Relaxed structures from a DFT study of an O vacancy near the interface of SiO2 on Si(111)

They can include metastable forms and reference structures, such as a clean host or a free molecule. Learned potentials proposed many of the starting structures, and made any amorphous part.

A periodic cell (H6O84Si182, charge +2), relaxed in r2SCAN:
272
Lattice="11.5491 0 0 0 13.3358 0 -0.2515 0.7446 30.4363" pbc="T T T"
Si 7.569 0.197 0.605
Si 9.534 3.622 0.551
Si 9.581 10.253 0.638
Si 11.419 0.279 0.662
Si 3.761 0.385 0.736
Si 1.953 3.44 0.699
Si 0.027 6.884 0.699
Si 3.746 6.927 0.701
Si 1.844 10.266 0.692
Si 5.593 10.331 0.676
Si 5.669 3.593 0.785
Si 7.615 6.837 0.815
Si 7.591 9.159 1.328
Si 7.644 2.454 1.38
Si 11.462 2.503 1.427
Si 1.84 12.516 1.412
Si 9.522 12.471 1.443
Si 1.903 5.708 1.471
Si 9.617 5.802 1.482
Si 3.748 9.146 1.508
Si 11.492 9.126 1.468
Si 5.657 12.521 1.506
Si 5.659 5.811 1.559
Si 3.825 2.495 1.726
Si 7.608 9.146 3.732
Si 7.634 2.46 3.768
Si 11.464 2.483 3.802
Si 1.865 5.762 3.833
Si 9.578 5.794 3.831
Si 11.467 9.128 3.818
Si 1.836 12.487 3.789
Si 9.53 12.471 3.802
Si 5.675 5.811 3.891
Si 3.763 9.138 3.851
Si 5.673 12.488 3.854
Si 3.78 2.475 4.016
Si 9.551 1.359 4.603
Si 7.637 4.687 4.595
Si 11.488 4.685 4.646
Si 1.845 8.005 4.61
Si 5.709 8.05 4.625
Si 9.53 8.035 4.594
Si 3.75 11.371 4.634
Si 7.614 11.353 4.598
Si 11.468 11.363 4.596
Si 1.821 1.351 4.654
Si 5.739 1.359 4.672
Si 3.777 4.71 4.72
Si 1.825 1.344 7.012
Si 5.717 1.35 7.015
Si 9.544 1.354 6.966
Si 3.773 4.698 7.046
Si 7.63 4.692 6.956
Si 11.478 4.688 6.994
Si 1.845 8.012 6.964
Si 5.705 8.038 6.982
Si 9.536 8.027 6.966
Si 7.62 11.347 6.963
Si 3.757 11.36 6.996
Si 11.463 11.355 6.96
Si 3.775 0.249 7.796
Si 7.639 0.228 7.779
Si 11.452 0.23 7.792
Si 1.847 3.574 7.798
Si 5.722 3.584 7.777
Si 9.549 3.579 7.761
Si 3.78 6.931 7.783
Si 7.622 6.914 7.779
Si 11.472 6.92 7.767
Si 1.83 10.233 7.768
Si 9.548 10.247 7.777
Si 5.698 10.258 7.784
Si 1.845 3.574 10.145
Si 5.724 3.579 10.121
Si 9.545 3.582 10.111
Si -0.068 6.917 10.126
Si 3.778 6.914 10.13
Si 7.617 6.915 10.147
Si 1.822 10.217 10.128
Si 5.7 10.25 10.144
Si 9.546 10.245 10.146
Si 7.627 13.562 10.132
Si 11.444 13.56 10.15
Si 3.771 13.58 10.162
Si -0.09 2.463 10.904
Si 3.799 2.496 10.914
Si 7.644 2.45 10.913
Si 1.863 5.801 10.931
Si 5.692 5.792 10.938
Si 9.562 5.812 10.902
Si 3.77 9.135 10.911
Si 1.835 12.44 10.905
Si 7.631 9.143 10.95
Si 11.452 9.119 10.98
Si 5.708 12.468 10.955
Si 9.526 12.458 10.983
Si -0.087 2.462 13.245
Si 9.576 5.813 13.247
Si 1.823 12.417 13.248
Si 7.653 2.446 13.262
Si 3.809 2.52 13.261
Si 1.871 5.797 13.291
Si 5.683 5.774 13.297
Si 3.769 9.122 13.255
Si 7.635 9.139 13.317
Si 5.706 12.466 13.321
Si 11.428 9.1 13.365
Si 9.496 12.463 13.356
Si 1.884 1.345 13.876
Si -0.056 4.683 14.044
Si 7.669 4.684 13.975
Si 5.706 8.013 14.021
Si 3.771 11.337 14.045
Si 5.715 1.384 14.063
Si 9.571 1.368 14.14
Si 1.866 8.018 14.088
Si 11.428 11.347 14.105
Si 3.766 4.711 14.217
Si 9.495 7.974 14.206
Si 7.592 11.334 14.23
Si 1.915 1.309 16.159
Si 7.673 4.668 16.288
Si 5.699 7.977 16.346
Si 5.698 1.386 16.407
Si -0.031 4.692 16.387
Si 1.842 8.023 16.438
Si 3.742 11.314 16.383
Si 9.587 1.396 16.524
Si 11.354 11.329 16.46
Si 9.408 7.866 16.619
Si 3.751 4.718 16.661
Si 7.55 11.313 16.653
Si 1.772 10.27 17.134
Si 3.792 13.549 17.074
Si 0.049 13.599 17.104
Si 1.804 3.428 17.179
Si 5.799 3.627 17.175
Si -0.058 6.899 17.219
Si 7.608 13.635 17.221
Si 9.61 3.669 17.272
Si 5.568 10.129 17.309
Si 7.377 6.713 17.412
Si 3.823 7.052 17.356
Si 9.486 10.107 17.357
H 3.741 13.567 18.554
O 0.496 0.457 18.682
O 7.446 0.561 18.837
O 1.505 2.989 18.751
O 6.177 3.936 18.766
O 1.7 10.341 18.762
O 9.756 3.901 18.906
O 4.139 7.472 18.943
O 5.262 9.866 18.924
O 9.582 9.895 18.995
Si 6.611 5.361 19.463
Si 0.326 6.808 19.531
Si 1.167 1.633 19.582
H 1.474 5.91 19.794
Si 4.556 8.751 19.901
O 8.028 11.675 20.027
O 0.669 8.301 20.109
Si 9.565 4.855 20.219
O 10.505 6.18 20.173
Si 1.653 9.593 20.191
Si 8.04 13.277 20.196
O 2.507 1.066 20.274
O 8.005 5.268 20.261
O 9.524 0.5 20.44
Si 8.929 10.387 20.396
O 5.401 5.578 20.544
O 3.177 9.232 20.579
O 0.107 1.952 20.748
O 8.004 9.269 21.094
O 5.569 8.498 21.154
O 1.135 10.664 21.263
O 10.07 10.768 21.444
O 7.165 13.693 21.446
Si 10.656 0.922 21.504
O 4.754 1.351 21.516
O 9.864 4.087 21.584
Si 3.16 1.445 21.698
O -0.102 12.929 21.948
Si -0.1 11.32 22.05
O 2.728 2.951 22.114
Si 6.723 9.196 22.086
Si 5.259 5.607 22.167
Si 6.005 0.864 22.402
O 1.44 6.818 22.529
O 6.699 6.164 22.631
O 6.278 10.665 22.602
O 3.992 6.498 22.687
O 10.109 1.781 22.769
Si 10.422 3.378 22.914
O 5.189 4.155 22.884
H 0.614 7.125 22.908
O 2.637 13.776 22.862
O 0.435 3.64 23.107
O 6.596 2.035 23.324
O 5.538 13.017 23.369
Si 1.979 3.439 23.472
O 7.104 8.456 23.495
Si 2.613 6.363 23.557
O -0.01 10.869 23.581
Si 6.016 11.586 23.904
Si 5.984 3.338 24.03
O 2.545 4.824 24.023
Si 7.043 6.92 24.003
O 9.75 4.017 24.224
Si 2.221 0.728 24.41
O 2.224 2.329 24.625
O 8.436 6.348 24.635
O 7.218 4.091 24.725
O 0.712 13.586 24.669
O 4.803 11.071 24.831
O 7.33 11.738 24.851
H 9.824 13.04 24.874
O 5.798 6.612 25.021
O 2.402 7.17 24.962
Si 0.71 10.593 24.988
O 2.287 10.902 24.968
Si 8.63 4.779 25.071
O 4.961 2.962 25.23
O 0.578 9.023 25.291
O 3.266 13.29 25.378
Si 3.525 11.703 25.598
Si 11.073 13.047 25.63
Si 1.491 7.936 26.056
O 0.001 11.551 26.083
Si 7.554 11.968 26.438
O 9 4.659 26.642
Si 5.732 6.266 26.607
Si 5.064 3.262 26.819
O 7.58 13.536 26.823
O 0.376 7.113 26.933
O 8.948 11.265 26.875
O 10.901 13.986 26.926
O 5.792 4.701 26.998
O 7.037 7.03 27.139
O 2.482 8.602 27.158
O 3.756 11.478 27.191
O 4.37 6.804 27.257
O 6.376 11.279 27.278
O 3.62 3.299 27.528
O 5.897 2.095 27.554
O 10.901 3.17 27.788
O 10.652 9.355 27.789
Si 7.271 1.347 27.913
O 1.536 1.772 27.894
O 8.451 2.421 27.891
Si 9.385 3.722 27.9
Si -0.065 1.673 28.01
Si 10.928 7.763 28.039
Si 3.768 8.094 27.994
O 4.897 9.242 28.025
Si 5.016 10.851 27.991
O 9.486 7.033 28.053
Si 9.328 10.253 28.069
Si 7.988 7.607 28.269
O 8.088 9.22 28.265
Si 2.682 2.626 28.641
O 9.223 4.466 29.34
O 7.192 0.732 29.414
O 9.488 11.103 29.439
O 11.065 1.091 29.464
O 1.996 3.807 29.548
O 0.02 7.577 29.512
O 3.371 7.691 29.504
O 5.06 11.364 29.519
O 3.509 1.573 29.579
H 1.61 10.963 29.638
H 5.259 4.346 29.74
O 7.305 7.181 29.66

A periodic cell (H6O84Si182, charge +1, net moment 1 μB), relaxed in r2SCAN:
272
Lattice="11.5491 0 0 0 13.3358 0 -0.2515 0.7446 30.4363" pbc="T T T"
Si 9.534 3.625 0.579
Si 7.631 0.186 0.675
Si 11.435 0.271 0.693
Si 0.021 6.908 0.728
Si 3.753 6.923 0.729
Si 1.846 10.272 0.712
Si 5.596 10.341 0.682
Si 9.572 10.257 0.67
Si 3.776 0.378 0.8
Si 1.938 3.441 0.753
Si 5.666 3.594 0.816
Si 7.597 6.858 0.836
Si 7.577 9.169 1.345
Si 7.639 2.456 1.393
Si 11.445 2.496 1.446
Si 1.845 12.511 1.44
Si 1.887 5.716 1.47
Si 9.597 5.815 1.469
Si 3.747 9.147 1.504
Si 11.483 9.14 1.483
Si 5.677 12.522 1.511
Si 9.552 12.459 1.5
Si 5.654 5.809 1.581
Si 3.813 2.497 1.753
Si 7.617 9.157 3.749
Si 7.648 2.466 3.783
Si 11.472 2.485 3.82
Si 1.875 5.77 3.836
Si 9.586 5.805 3.826
Si 11.48 9.14 3.834
Si 1.852 12.492 3.813
Si 9.559 12.471 3.848
Si 5.688 5.815 3.91
Si 3.778 9.146 3.852
Si 5.701 12.495 3.861
Si 3.796 2.484 4.042
Si 9.557 1.363 4.612
Si 7.646 4.693 4.591
Si 11.49 4.693 4.633
Si 1.854 8.01 4.602
Si 9.537 8.04 4.587
Si 5.714 8.053 4.624
Si 3.769 11.377 4.622
Si 7.627 11.358 4.607
Si 11.488 11.365 4.616
Si 1.829 1.359 4.656
Si 5.748 1.363 4.673
Si 3.78 4.717 4.721
Si 1.846 1.355 7.011
Si 5.742 1.358 7.015
Si 9.565 1.363 6.973
Si -0.052 4.699 6.983
Si 3.792 4.71 7.048
Si 7.654 4.701 6.952
Si 1.867 8.02 6.959
Si 5.724 8.046 6.981
Si 9.557 8.036 6.96
Si -0.057 11.365 6.971
Si 3.788 11.373 6.98
Si 7.646 11.357 6.969
Si 9.567 3.588 7.746
Si 1.863 10.243 7.739
Si 7.655 0.237 7.775
Si 11.471 0.24 7.784
Si 3.792 0.257 7.776
Si 1.859 3.585 7.782
Si 5.74 3.592 7.758
Si -0.062 6.925 7.752
Si 3.795 6.938 7.777
Si 7.639 6.921 7.761
Si 5.716 10.264 7.765
Si 9.571 10.253 7.764
Si 3.801 0.256 10.14
Si 1.871 3.589 10.128
Si 5.756 3.591 10.102
Si 9.577 3.593 10.094
Si -0.042 6.926 10.114
Si 3.804 6.926 10.126
Si 7.648 6.925 10.128
Si 1.873 10.239 10.089
Si 5.73 10.259 10.12
Si 9.587 10.258 10.13
Si -0.073 13.573 10.142
Si 7.655 13.573 10.128
Si -0.066 2.474 10.882
Si 3.822 2.507 10.871
Si 7.672 2.466 10.887
Si 1.881 5.811 10.912
Si 5.72 5.8 10.909
Si 9.581 5.813 10.885
Si -0.039 9.139 10.921
Si 3.797 9.147 10.887
Si 7.66 9.155 10.905
Si 1.865 12.451 10.879
Si 5.727 12.471 10.921
Si 9.553 12.468 10.958
Si -0.052 2.475 13.224
Si 3.843 2.529 13.214
Si 7.696 2.462 13.24
Si 9.602 5.818 13.237
Si 3.807 9.144 13.232
Si 1.865 12.436 13.224
Si 1.894 5.812 13.276
Si 5.722 5.791 13.271
Si -0.016 9.14 13.29
Si 7.682 9.161 13.265
Si 5.73 12.464 13.283
Si 9.536 12.474 13.331
Si 1.917 1.361 13.834
Si 5.744 1.383 13.977
Si -0.037 4.689 14.024
Si 7.68 4.692 13.981
Si 5.744 8.035 13.955
Si 9.596 8.031 14.05
Si 3.794 11.348 14.039
Si 9.604 1.375 14.107
Si 3.793 4.717 14.147
Si 1.92 8.023 14.084
Si -0.082 11.367 14.064
Si 7.616 11.345 14.173
Si 1.964 1.336 16.116
Si 5.749 1.364 16.309
Si 7.705 4.69 16.328
Si 5.775 8.024 16.282
Si -0.015 4.695 16.375
Si 9.628 8.006 16.416
Si 3.767 11.331 16.392
Si -0.13 11.358 16.423
Si 9.639 1.386 16.497
Si 1.967 8.016 16.459
Si 3.777 4.713 16.584
Si 7.569 11.314 16.592
Si 7.665 6.906 17.043
Si 3.829 13.578 17.038
Si 1.823 3.44 17.134
Si 5.777 3.588 17.065
Si 1.797 10.263 17.132
Si 0.11 13.613 17.062
Si 7.644 13.622 17.146
Si 9.615 3.649 17.241
Si 0.02 6.904 17.175
Si 3.961 6.994 17.32
Si 5.583 10.133 17.287
Si 9.524 10.185 17.29
H 3.805 13.649 18.518
O 0.59 13.786 18.643
O 1.535 3.016 18.721
O 7.443 0.525 18.769
O 5.945 3.69 18.773
O 1.646 10.316 18.766
O 9.642 3.86 18.904
O 4.364 7.275 18.945
O 5.254 9.793 18.897
O 9.527 9.963 18.937
Si 1.211 1.651 19.536
Si 0.149 6.795 19.511
Si 6.299 4.68 19.922
H 1.184 5.821 19.929
Si 4.592 8.64 19.853
O 10.235 6.228 20.072
O 0.557 8.27 20.101
O 7.946 11.682 20.138
Si 8.04 13.29 20.141
Si 9.417 4.836 20.17
O 7.768 5.145 20.199
Si 1.622 9.506 20.156
O 2.553 1.141 20.273
O 9.573 13.742 20.307
O 3.141 9.028 20.448
Si 8.907 10.397 20.365
O 0.107 1.936 20.678
O 5.108 4.968 20.906
O 8.007 9.245 21.049
O 5.567 8.424 21.146
O 7.222 0.593 21.349
O 1.177 10.562 21.287
Si 10.673 0.864 21.391
O 10.094 10.739 21.383
O 4.779 1.502 21.538
O 9.698 4.112 21.568
Si 3.174 1.544 21.7
O -0.057 12.892 21.86
Si -0.075 11.279 22.003
O 2.71 3.047 22.113
Si 6.744 9.116 22.054
Si 6.034 0.908 22.357
Si 5.071 5.39 22.515
O 10.018 1.713 22.615
O 1.365 7.038 22.62
O 6.57 5.953 22.676
O 6.303 10.544 22.665
Si 10.312 3.301 22.833
O 3.878 6.425 22.826
O 2.659 13.86 22.852
O 0.331 3.538 22.976
H 0.65 7.559 22.994
O 5.575 12.948 23.159
O 6.589 2.003 23.395
Si 1.858 3.46 23.44
O 4.982 4.062 23.407
O 7.173 8.284 23.389
Si 2.456 6.423 23.647
O -0.024 10.873 23.552
Si 6.019 11.58 23.871
O 2.235 4.886 24.034
Si 7.043 6.793 23.981
O 9.682 3.857 24.197
Si 5.979 3.162 24.316
Si 2.202 0.776 24.398
O 2.175 2.382 24.606
O 8.44 6.212 24.573
O 0.692 13.616 24.627
O 4.777 11.144 24.792
O 7.301 11.82 24.843
O 7.219 3.976 24.91
H 9.804 13.111 24.861
O 5.81 6.572 25.026
Si 0.691 10.628 24.971
O 2.266 10.95 24.951
Si 8.652 4.678 25.109
O 2.36 7.189 25.066
O 0.57 9.062 25.298
O 3.244 13.337 25.361
O 5.094 2.622 25.54
Si 3.505 11.748 25.589
Si 11.056 13.094 25.613
O -0.035 11.588 26.047
Si 1.438 7.984 26.131
Si 7.498 12.034 26.445
O 9.117 4.662 26.649
Si 5.711 6.266 26.627
O 7.444 13.603 26.835
O 10.909 0.682 26.916
O 8.901 11.359 26.9
O 5.732 4.704 27.023
O 0.302 7.163 26.96
Si 5.09 3.215 27.052
O 7.033 7.01 27.138
O 4.348 6.852 27.222
O 2.433 8.633 27.229
O 6.326 11.29 27.235
O 3.732 11.511 27.176
O 3.605 3.297 27.635
O 8.51 2.412 27.817
O 10.588 9.402 27.774
O 1.551 1.73 27.92
O 10.954 3.168 27.851
Si 9.437 3.716 27.93
Si 7.322 1.363 28.022
O 5.944 2.196 27.955
Si 3.748 8.112 28.021
O 4.862 9.272 28.019
Si 4.986 10.879 27.996
Si -0.05 1.653 28.05
O 9.44 7.074 28.115
Si 10.873 7.82 28.082
Si 9.267 10.303 28.074
O 8.025 9.26 28.2
Si 7.937 7.648 28.283
Si 2.655 2.594 28.723
O 9.212 4.451 29.354
O 11.065 1.048 29.483
O 0.003 7.655 29.529
O 3.401 7.666 29.52
O 9.433 11.111 29.458
O 5.06 11.393 29.515
O 7.409 14.008 29.474
O 3.491 1.538 29.631
O 1.942 3.77 29.597
O 7.228 7.254 29.662
H 1.609 10.979 29.655
H 5.247 4.371 29.772

A periodic cell (H6O84Si182, charge +1, net moment 1 μB), relaxed in r2SCAN:
272
Lattice="11.5491 0 0 0 13.3358 0 -0.2515 0.7446 30.4363" pbc="T T T"
Si 7.573 0.198 0.613
Si 9.536 3.621 0.558
Si 9.582 10.254 0.646
Si 11.422 0.279 0.671
Si 3.766 0.385 0.744
Si 1.954 3.443 0.708
Si 0.027 6.886 0.705
Si 3.749 6.928 0.709
Si 1.846 10.267 0.7
Si 5.596 10.329 0.683
Si 5.669 3.592 0.793
Si 7.615 6.839 0.821
Si 7.589 9.158 1.329
Si 7.641 2.454 1.381
Si 11.46 2.503 1.428
Si 1.839 12.515 1.414
Si 9.521 12.47 1.444
Si 1.899 5.71 1.47
Si 9.612 5.802 1.482
Si 3.747 9.146 1.512
Si 11.489 9.126 1.469
Si 5.656 12.519 1.505
Si 5.657 5.811 1.56
Si 3.82 2.493 1.73
Si 7.61 9.147 3.736
Si 7.637 2.46 3.773
Si 11.466 2.484 3.806
Si 1.867 5.763 3.836
Si 9.58 5.794 3.834
Si 11.47 9.128 3.822
Si 1.839 12.487 3.794
Si 9.533 12.471 3.806
Si 5.678 5.811 3.894
Si 3.766 9.139 3.856
Si 5.677 12.489 3.857
Si 3.783 2.475 4.022
Si 9.55 1.359 4.603
Si 7.636 4.686 4.595
Si 11.487 4.685 4.646
Si 1.845 8.005 4.609
Si 5.709 8.049 4.625
Si 9.53 8.034 4.593
Si 3.75 11.371 4.635
Si 7.614 11.352 4.598
Si 11.468 11.363 4.596
Si 1.821 1.351 4.654
Si 5.738 1.359 4.673
Si 3.776 4.709 4.72
Si 1.828 1.345 7.013
Si 5.721 1.35 7.017
Si 9.547 1.354 6.968
Si 3.776 4.699 7.048
Si 7.634 4.692 6.958
Si 11.481 4.688 6.996
Si 1.848 8.012 6.966
Si 5.708 8.039 6.984
Si 9.539 8.028 6.966
Si 7.623 11.348 6.965
Si 3.76 11.361 6.998
Si 11.466 11.356 6.962
Si 3.776 0.249 7.795
Si 7.64 0.228 7.779
Si 11.453 0.23 7.791
Si 1.847 3.574 7.797
Si 5.723 3.583 7.776
Si 9.549 3.579 7.76
Si 3.78 6.93 7.782
Si 7.623 6.914 7.777
Si 11.473 6.92 7.766
Si 1.831 10.232 7.767
Si 9.549 10.246 7.776
Si 5.699 10.257 7.783
Si 1.849 3.575 10.145
Si 5.728 3.58 10.122
Si 9.549 3.582 10.112
Si -0.065 6.918 10.127
Si 3.781 6.915 10.13
Si 7.621 6.915 10.146
Si 1.826 10.218 10.129
Si 9.55 10.246 10.146
Si 5.703 10.25 10.145
Si 7.631 13.562 10.133
Si 3.775 13.581 10.163
Si 11.448 13.561 10.15
Si -0.089 2.463 10.902
Si 3.8 2.496 10.912
Si 7.645 2.45 10.91
Si 1.863 5.801 10.929
Si 5.693 5.791 10.934
Si 9.563 5.811 10.9
Si 3.771 9.135 10.909
Si 7.632 9.143 10.948
Si 1.836 12.44 10.902
Si 11.453 9.119 10.977
Si 5.71 12.468 10.953
Si 9.527 12.458 10.98
Si -0.083 2.463 13.245
Si 9.579 5.813 13.247
Si 1.827 12.418 13.247
Si 7.658 2.448 13.262
Si 3.812 2.52 13.261
Si 1.875 5.798 13.291
Si 5.688 5.775 13.295
Si 3.773 9.124 13.255
Si 7.638 9.14 13.317
Si 5.71 12.467 13.321
Si 11.433 9.102 13.364
Si 9.501 12.464 13.356
Si 1.885 1.345 13.872
Si -0.055 4.683 14.04
Si 7.669 4.684 13.971
Si 5.706 8.012 14.017
Si 3.771 11.337 14.041
Si 5.716 1.384 14.057
Si 9.571 1.368 14.135
Si 1.866 8.018 14.083
Si 11.429 11.348 14.1
Si 3.767 4.711 14.211
Si 9.496 7.974 14.2
Si 7.593 11.334 14.224
Si 1.919 1.311 16.157
Si 7.677 4.669 16.285
Si 5.701 7.98 16.345
Si 5.704 1.388 16.403
Si -0.027 4.691 16.386
Si 1.848 8.026 16.435
Si 3.746 11.315 16.382
Si 9.592 1.396 16.523
Si 11.36 11.332 16.457
Si 9.413 7.87 16.616
Si 3.757 4.719 16.658
Si 7.553 11.314 16.651
Si 1.772 10.27 17.127
Si 0.048 13.601 17.097
Si 3.793 13.551 17.066
Si 1.806 3.429 17.172
Si 5.798 3.628 17.17
Si -0.057 6.899 17.209
Si 7.608 13.634 17.212
Si 9.608 3.669 17.264
Si 3.822 7.05 17.348
Si 5.568 10.129 17.302
Si 9.486 10.111 17.35
Si 7.376 6.713 17.403
H 3.743 13.572 18.546
O 0.496 0.456 18.68
O 1.511 2.989 18.749
O 7.446 0.559 18.833
O 6.178 3.937 18.764
O 1.701 10.341 18.759
O 9.755 3.9 18.902
O 4.139 7.471 18.94
O 5.264 9.867 18.922
O 9.581 9.902 18.993
Si 6.612 5.365 19.453
Si 0.324 6.808 19.518
Si 1.169 1.633 19.574
H 1.47 5.91 19.79
Si 4.556 8.75 19.893
O 8.022 11.675 20.04
O 0.67 8.298 20.108
Si 9.563 4.857 20.21
O 10.505 6.18 20.171
Si 1.655 9.59 20.184
Si 8.039 13.279 20.192
O 2.506 1.065 20.275
O 8.004 5.27 20.259
Si 8.929 10.387 20.393
O 9.527 13.831 20.437
O 5.403 5.577 20.543
O 3.178 9.23 20.577
O 0.111 1.95 20.746
O 8.006 9.268 21.095
O 5.568 8.498 21.152
O 1.136 10.66 21.261
O 10.07 10.766 21.445
O 7.169 13.706 21.444
Si 10.66 0.92 21.498
O 4.753 1.353 21.519
O 9.862 4.088 21.579
Si 3.159 1.445 21.696
O -0.1 12.927 21.947
Si -0.099 11.317 22.046
O 2.728 2.951 22.114
Si 6.723 9.193 22.082
Si 5.261 5.604 22.164
Si 6.006 0.867 22.401
O 1.444 6.821 22.531
O 6.7 6.16 22.633
O 6.28 10.662 22.603
O 3.994 6.495 22.69
O 10.111 1.78 22.763
Si 10.419 3.378 22.907
O 5.189 4.154 22.886
H 0.617 7.129 22.908
O 2.638 13.777 22.863
O 0.433 3.642 23.103
O 6.592 2.034 23.331
O 5.542 13.015 23.363
Si 1.976 3.44 23.47
O 7.103 8.453 23.493
Si 2.615 6.363 23.559
O -0.008 10.868 23.578
Si 6.019 11.586 23.903
Si 5.981 3.338 24.034
O 2.542 4.824 24.023
Si 7.042 6.918 24.004
O 9.747 4.014 24.219
Si 2.221 0.729 24.41
O 2.22 2.33 24.624
O 8.436 6.346 24.634
O 7.218 4.09 24.728
O 0.713 13.584 24.671
O 4.804 11.074 24.829
O 7.332 11.74 24.852
H 9.826 13.043 24.879
O 5.798 6.611 25.023
O 2.402 7.167 24.965
Si 0.712 10.593 24.986
O 2.289 10.905 24.966
Si 8.631 4.777 25.071
O 4.957 2.965 25.235
O 0.584 9.023 25.288
O 3.267 13.292 25.378
Si 3.528 11.704 25.599
Si 11.075 13.047 25.634
Si 1.491 7.935 26.059
O 0.002 11.549 26.081
Si 7.554 11.969 26.441
O 9.006 4.658 26.641
Si 5.732 6.266 26.611
Si 5.061 3.262 26.825
O 7.577 13.537 26.823
O 0.373 7.116 26.933
O 8.948 11.268 26.877
O 10.907 13.984 26.931
O 5.791 4.701 27
O 7.038 7.028 27.139
O 2.482 8.601 27.16
O 3.757 11.479 27.191
O 4.369 6.805 27.257
O 6.373 11.28 27.276
O 3.618 3.299 27.533
O 5.896 2.094 27.555
O 10.901 3.168 27.786
O 10.65 9.357 27.786
Si 7.271 1.347 27.918
O 1.538 1.774 27.897
O 8.45 2.423 27.88
Si 9.386 3.722 27.903
Si -0.063 1.673 28.018
Si 10.927 7.765 28.043
Si 3.768 8.094 27.999
O 4.897 9.241 28.016
Si 5.017 10.85 27.996
O 9.484 7.035 28.052
Si 9.326 10.254 28.073
Si 7.986 7.608 28.272
O 8.085 9.221 28.258
Si 2.682 2.627 28.651
O 9.222 4.463 29.341
O 7.197 0.735 29.416
O 9.485 11.102 29.441
O 11.066 1.092 29.469
O 0.019 7.58 29.513
O 3.375 7.694 29.507
O 5.061 11.359 29.521
O 3.51 1.572 29.583
O 1.995 3.809 29.552
H 1.614 10.963 29.644
H 5.257 4.346 29.747
O 7.302 7.186 29.661
